Rb₂NaCrI₆ (space group C2/m, no. 12) by r²SCAN+U+rVV10 shifted to the HSE06 gap -> n(0) 2.04, optical dielectric constant 4.15, n at 589 nm 2.35, long-wavelength refractive-index anisotropy 0.068, birefringence at a wavelength of 589 nm 0.223, direct absorption edge (α = 1 μm⁻¹) 2.21 eV
Li4VI6F (space group Cm) by r²SCAN+U+rVV10 -> energy separation to the next valence band of the same spin 0.02 eV